Calculated properties

Mo5Sb4 (space group #87), lead replacing antimony (PbSb), 1 out of 12 by HSE06 -> DOS within ~0.4 eV of E_F 0.425 states/eV per atom
TiZr3Pd2 (space group #99) by LAK -> DOS within ~0.4 eV of E_F 0.700 states/eV per atom
Co3CuAl2 (space group P4mm), neutral Al vacancy (next to 4 Al, 6 Co and 4 Cu), 24-atom cell by r²SCAN -> DOS within ~0.4 eV of E_F 0.723 states/eV per atom, spin polarization P close to the Fermi level -49.23 %, maximum local spin moment 1.722 μB
MoAl12 (space group #204), titanium replacing aluminum (TiAl), Ti doping level: 8.33% by PBEsol -> DOS within ~0.4 eV of E_F 0.508 states/eV per atom